| formula | space group | case | method | work function φ [eV] |
|---|---|---|---|---|
| Ir2B | #194 | (10-10) face | r²SCAN | 5.39 |